DFT results

optB88-vdW//rev-vdW-DF2 predicts that Cu(dmap)2 adsorbed on Al-terminated θ-CuAl2(001) precovered with 5.5 CH3 per nm² (1.83 nm² cell, dmap: 1-dimethylamino-2-propoxide) (remark: the same calculation in rev-vdW-DF2 missed its lab check on clean surfaces; the surface itself rearranges; the layer rearranges into a higher form than its reference, and a lower one may exist) has an adsorption energy (negative if bound) of -3.96 eV.
r2SCAN+rVV10 predicts that aniline adsorbed on Ru(0001), with a quarter layer of O in hcp hollows (2×2) (molecular adsorption, coverage 0.99 nm⁻²) (remark: not checked against measurements) has an adsorption energy (negative if bound) of -1.77 eV.
LAK on r2SCAN geometries predicts that an O atom (neighbours Zn at 1.92 Å (which has 3 O), Zn at 1.97 Å (4 O), Zn at 2.13 Å (4 O), Zn at 2.18 Å (5 O); 2.4 Å from the defect) at an O vacancy (charge +1; the missing O was bonded to 1 Ga and 2 Zn; nearest metals Ga at 1.8 Å, Zn at 1.8 Å, Zn at 1.8 Å, Zn at 3.1 Å and Zn at 3.4 Å) in Ga-Zn-O in the amorphous phase (Ga:Zn at. ratio 1:5) (remark: not checked against measurements; a learned potential made the glass; this form is never the stable one in HSE06) has an isotropic ¹⁷O hyperfine coupling of -49.2 MHz, a principal ¹⁷O hyperfine value (smallest in size) of -38.8 MHz, a principal ¹⁷O hyperfine value (middle in size) of -39.3 MHz and a principal ¹⁷O hyperfine value (largest in size) of -69.4 MHz.
scalar-relativistic CCSD(T) gives the N + Ni system (two neutral atoms in free space) (lowest-energy state found, with respect to the isolated atoms) (remark: not checked against measurements) an interaction energy (0.125 Å apart) of 9502.8 eV, an interaction energy (0.15 Å apart) of 6876.8 eV, an interaction energy (0.2 Å apart) of 3896.7 eV, an interaction energy (0.25 Å apart) of 2400.8 eV, an interaction energy (0.3 Å apart) of 1587.1 eV and an interaction energy (0.35 Å apart) of 1105.2 eV.
r2SCAN meta-GGA predicts that Co_Ga in CuAu-I ordered In0.5Ga0.5As (ordered phase of the alloy, minimum-energy defect configuration at each q) (remark: not checked against measurements) has a lowest principal value of the elastic dipole (positive if it expands the crystal) (charge -1, Fermi level at the valence band top) of -2.8 eV, a middle principal value of the elastic dipole (positive if it expands the crystal) (charge -1, Fermi level at the valence band top) of -2.8 eV and a highest principal value of the elastic dipole (positive if it expands the crystal) (charge -1, Fermi level at the valence band top) of -0.9 eV.
DFT (PBEsol) gives polar orthorhombic (Pca21) Hf0.5Zr0.5O2 with Si on 3.12% of the cation sites (stress-free boundary conditions, one quasirandom Zr16Hf15SiO64 simulation cell, whole-cell polarization switching that swaps polar and spacer layers) (remark: not checked against measurements) an energy of the reversed state relative to the start, with the dopants left in place of 0.2 meV per formula unit and a spontaneous polarization (half the charge switched along c) of 50.8 μC/cm².
r2SCAN meta-GGA gives the O_i–C_Si complex in beta-Si3N4 (charge -2, C1 symmetry, atom: the defect's C, with 1 O and 2 N as neighbours) (remark: further local modes may be missing) an on-site force constant (stiffest axis, with all other atoms held) of 78.8 eV/Å², an on-site force constant (middle axis, with all other atoms held) of 41.4 eV/Å² and an on-site force constant (softest axis, with all other atoms held) of 17.6 eV/Å².
transition-state theory on r2SCAN+rVV10 predicts that the reaction Si-H* + SiH4 → Si-SiH3* + H2 (ligand exchange on a hydrogen-ended surface) on Si(100)-(2×1), with one H on each dimer atom (1.18 nm² cell) (remark: not checked against measurements) has a log10 of the rate of crossing the barrier in s⁻¹ (from the gas at 1 Torr, per free site, 100 °C) of -27.6, a log10 of the rate of crossing the barrier in s⁻¹ (from the gas at 1 Torr, per free site, 200 °C) of -21.0, a log10 of the rate of crossing the barrier in s⁻¹ (from the gas at 1 Torr, per free site, 300 °C) of -16.8, a log10 of the rate of crossing the barrier in s⁻¹ (from the gas at 1 Torr, per free site, 400 °C) of -13.7, a log10 of the rate constant of crossing the barrier in s⁻¹ (from the adsorbed state, 100 °C) of -20.8 and a log10 of the rate constant of crossing the barrier in s⁻¹ (from the adsorbed state, 200 °C) of -13.9.
r2SCAN meta-GGA predicts that a Zn atom (bonded to 4 O; 3.62 Å from the defect) at interstitial H (charge -1; as a hydroxyl; nearest metals Zn at 2.4 Å, Zn at 2.5 Å, In at 2.5 Å, In at 2.9 Å and In at 3.3 Å) in amorphous multicomponent oxide with In, Ga and Zn cations in a mole ratio of 5:1:3 (remark: not checked against measurements; a learned potential made the glass; it may ionize in a larger cell; metals trap two of the electrons, and in HSE06 such forms are almost never as stable as charge +1; includes a lasting rearrangement of the glass; without the cell's charged background, about 0.2 eV higher per unit of positive charge; with the core hole its sign may differ) has an initial-state Zn 1s binding-energy shift (relative to its element's mean in the defect-free film) of -0.10 eV and an initial-state Zn 1s binding-energy shift (relative to the same atom without the defect) of -0.75 eV.
HSE06 on r2SCAN geometries predicts that a Ga atom (bonded to 4 O; 3.06 Å from the defect) at interstitial H (charge +1; as a hydroxyl; nearest metals Ga at 2.4 Å, Zn at 2.4 Å, Ga at 2.6 Å, Ga at 3.1 Å and Ga at 3.2 Å) in amorphous Ga-Zn oxide (Ga:Zn = 5:1) (remark: such values missed their lab check; a learned potential made the glass) has a quadrupole coupling C_Q of ⁷¹Ga of 22.7 MHz.
LAK on r2SCAN geometries predicts that a Zn atom (with a share of the trapped electrons; neighbours O at 1.97, 2.06 and 2.09 Å; nearest metal In at 2.58 Å; 2.43 Å from the defect) at interstitial H (charge -1; as a hydroxyl; nearest metals Zn at 2.4 Å, Zn at 2.5 Å, Zn at 2.7 Å, In at 3.2 Å and Ga at 3.3 Å) in a-InGaZnO4 at a low density of 5.53 g/cm³ (remark: such values missed their lab check; a learned potential made the glass; it may ionize in a larger cell; metals trap two of the electrons, and in HSE06 such forms are almost never as stable as charge +1; includes a lasting rearrangement of the glass) has a quadrupole coupling C_Q of ⁶⁷Zn of 20.1 MHz and a field-gradient asymmetry η of 0.55.
r2SCAN meta-GGA predicts that a Zn atom (neighbours O at 2.00, 2.01 and 2.08 Å; H at 1.58 Å; nearest metal Zn at 3.08 Å; 1.58 Å from the defect) at interstitial H (charge -1; as H on metal; nearest metals Zn at 1.6 Å, Zn at 1.9 Å, Zn at 2.8 Å, Zn at 3.0 Å and In at 3.1 Å) in amorphous multicomponent oxide with In, Ga and Zn cations in a mole ratio of 2:1:3 (remark: not checked against measurements; a learned potential made the glass; the structure isn't a minimum in HSE06; usually not the lowest form at this charge; without the cell's charged background, about 0.2 eV higher per unit of positive charge; with the core hole its sign may differ) has an initial-state Zn 1s binding-energy shift (relative to its element's mean in the defect-free film) of 0.91 eV and an initial-state Zn 1s binding-energy shift (relative to the same atom without the defect) of 0.38 eV.